DFT results

HfZrO4 (hafnium zirconate) in Pc, No. 7, defect pair of an aluminum-for-zirconium substitution and a silicon-for-hafnium substitution, ordered arrangement of the alloy atoms | HSE06 (remark: the host may rearrange around Al_Zr–Si_Hf(+2); another spin is within 0.1 eV) | total magnetization for charge state q = +2: 3 μB
α-sodium ferrite in R-3m, No. 166, (10-17)-oriented surface, terminated by a half-occupied layer of Na over O | r2SCAN+U | E − E_VBM of occupied surface states: 0.64 eV | half the trace of the surface stress tensor (tensile positive): 1.2 N/m
rhombohedral Bi2Se3 in R-3m, Br on Se's site, site 6c at 0 0 0.21 | HSE06 (remark: further charges may be stable) | (0/1+) charge transition level above the VBM: 0.79 eV | donor ionization energy (0/1+): 0.00 eV
N10Si7Sr in Pc, No. 7, (100)-oriented surface, terminated by a half-occupied layer of Sr over N, from the bulk band edges | HSE06 | conduction band minimum below the vacuum level: 0.9 eV
C7Y4 in P21/c, No. 14, (100)-oriented surface, terminated by C over C (out of YC), Y (out of YC), C, 2 Y, C, C (out of YC), Y (out of YC) and 2 C | r2SCAN | half the trace of the surface stress tensor (tensile positive): 0.6 N/m
alpha-Al2O3 in R-3c, C on Al's site next to Ca on Al's site | HSE06 (remark: C_Al–Ca_Al(-6) can rearrange into a lower defect; C_Al–Ca_Al(-6) has rearranged away from the named sites; the host may rearrange around C_Al–Ca_Al(-6); C_Al–Ca_Al(-6) may not be converged; shallow levels aren't counted) | lowest stable charge state q_min: -6 e
LiNbO3-type magnesium metatitanate, magnesium antisite on the titanium site | HSE06 | (2−/1−) charge transition level above the VBM: 1.20 eV | (2−/1−) charge transition level below the CBM: 3.91 eV
La6ZnSb2 in P-62m, neutral La vacancy, site 3g at 0.76 0 0.5, La-rich | r2SCAN+rVV10 | formation energy before geometry optimization: 2.01 eV | change in total magnetic moment: -4.9 μB
SrIn2O4 in Pnma, In on Sr's site, in the growth that favours it most | r2SCAN with HSE06 band edges (remark: further charges may be stable) | formation energy in the +1 charge state with the Fermi level at the valence band maximum: -1.65 eV | formation energy in the -1 charge state with the Fermi level at the valence band maximum: 4.67 eV
diamond (carbon), defect pair of substitutional beryllium and substitutional nitrogen | r2SCAN | pair binding energy (Be_C⁰ + N_C¹⁺ → (Be_C-N_C)¹⁺, energy cost of separating the pair): 2.48 eV | pair binding energy (Be_C¹⁻ + N_C¹⁺ → (Be_C-N_C)⁰, energy cost of separating the pair): 3.28 eV | pair binding energy (Be_C²⁻ + N_C¹⁺ → (Be_C-N_C)¹⁻, energy cost of separating the pair): 4.22 eV
zincblende gallium(III) phosphide, interstitial arsenic (As_i) diffusion, singly negative | RPA+ on HSE06's orbitals | three-dimensional diffusion barrier: 1.05 eV
Ba4HfO12Ru3 in R-3m, No. 166, (01-12)-oriented surface, terminated by BaO over BaO2 | r2SCAN | sphere-integrated magnetisation of the outermost ruthenium atoms: 0.85 μB
BaNi2O8P2 in R-3, No. 148, neutral barium monovacancy, Ba-rich limit | r2SCAN+U | change in total magnetic moment: 2 μB
Cl2Cu2O5Te2 in P-4, No. 81, (110)-oriented surface, terminated by O over Cl, from the bulk band edges | HSE06 | ionization potential (IP): 7.5 eV
Ir6MnW in P4/mmm, No. 123, (100)-oriented surface, terminated by a half-occupied layer of MnIr over 2 Ir | r2SCAN | sphere-integrated magnetisation of the outermost manganese atoms: 4.09 μB
AgCu2PS4 in Pmn21, (110) surface, ending in AgS over CuS | r2SCAN | surface energy γ: 0.2 J/m2
ClH2LuO2 in Pnma, No. 62 | r2SCAN+rVV10 | exfoliation energy normalised by in-plane area: 49.6 meV Å⁻² | energy cost per atom of exfoliating a layer: 89 meV per atom | single-layer ionization energy (IE): 7.53 eV | single-layer electron affinity: 2.63 eV | geometric thickness of one layer (without vdW radii): 5.26 Å
AlAs, V migration by the interstitial mechanism, zinc-blende, charge +2, unpaired electrons: 3 | HSE06 | three-dimensional diffusion barrier: 1.80 eV
wurtzite aluminium nitride in P63mc, No. 186, defect pair of a germanium-for-aluminum substitution and the nitrogen self-interstitial | HSE06 | pair binding energy (p-type limit, EF = Ev, energy cost of separating the pair): -1.48 eV | pair binding energy (EF = Ev + Eg/2, energy cost of separating the pair): 0.82 eV | pair binding energy (neutral pair from neutral constituents, energy cost of separating the pair): 3.35 eV
GaNiTa in F-43m, No. 216, (110)-oriented surface, terminated by GaNiTa over GaNiTa | r2SCAN | half the trace of the surface stress tensor (tensile positive): 1.1 N/m
Nb3Sb in Pm-3n, No. 223, neutral antimony monovacancy, Sb-rich limit | r2SCAN (remark: ends as Nb on Sb's site beside a vacancy of Nb) | formation energy before geometry optimization: 5.71 eV | change in total magnetic moment: 0.0 μB
Bi25O40V in C2, No. 5, oxygen monovacancy, Wyckoff site 4c, atomic coordinates 0.14, 0.89, 0.99 | r2SCAN with HSE06 band edges (remark: further charges may be stable) | (0/2+) charge transition level above the VBM: 2.61 eV | (0/2+) charge transition level below the CBM: 0.35 eV
NaBr·2H2O in P21/c | r2SCAN+rVV10 with HSE06 band edges (remark: only lower bounds) | p-type limit of EF − EV: 0.84 eV
SrC2O2N2 (strontium cyanate) in R3c, No. 161, nitrogen monovacancy, 18b (0.04, 0.13, 0.38) | DD-RSH-CAM | (0/1+) charge transition level above the VBM: 4.12 eV | donor ionization energy (0/1+): 3.16 eV | acceptor ionization energy (1−/0): 5.51 eV | (1−/0) charge transition level below the CBM: 1.77 eV
MoNbC in P-31m, No. 162, randomly mixed alloy | r2SCAN | V/N: 13 Å3/atom
AgGaMgSe3 in Cm, No. 8, (010)-oriented surface, terminated by AgGaMgSe3 over AgGaMgSe3, from the bulk band edges | r2SCAN+rVV10 | conduction band minimum below the vacuum level: 4.6 eV
L10 CuAu in P4/mmm, (100) surface, ending in Cu over Au and, on the other side, ending in Au over Cu | r2SCAN | surface energy averaged over both terminations: 1.39 J/m2 | average of the principal surface stresses (mean of both faces, tension positive): 1.7 N/m
Pd5Se2Sn in I4/mmm, No. 139 | r2SCAN+rVV10 | layer strain upon isolation from the bulk: 0.0 % | center-to-center distance between adjacent layers in the bulk: 9.12 Å | minimum interlayer atom–atom distance: 3.51 Å
SrSeO3 (strontium selenite) in P21/c, No. 14, nitrogen-for-oxygen substitution, Wyckoff 4e, x = 0.35, y = -0.06, z = 0.77 | HSE06 | (2+/3+) charge transition level above the VBM: 0.58 eV | (2+/3+) charge transition level below the CBM: 5.31 eV | (1+/2+) charge transition level above the VBM: 1.00 eV | (1+/2+) charge transition level below the CBM: 4.89 eV | (0/1+) charge transition level above the VBM: 1.20 eV | donor ionization energy (0/1+): 4.69 eV
LaCuOS (lanthanum copper oxysulfide) in P4/nmm, No. 129, nitrogen-for-oxygen substitution | DD-RSH-CAM (remark: further charges may be stable) | (1−/1+) charge transition level above the VBM: 0.25 eV | (1−/1+) charge transition level below the CBM: 3.30 eV
NbPt2Ti5 in P-4m2, No. 115, (001)-oriented surface, terminated by a half-occupied layer of Ti over Ti2Pt | r2SCAN | outward shift δz of outer Ti atoms with respect to mid-slab: -0.08 Å
AsBi3Te3 in P21/m, No. 11, (001)-oriented surface, terminated by BiAsTe over Bi | r2SCAN+rVV10 | half the trace of the surface stress tensor (tensile positive): 0.5 N/m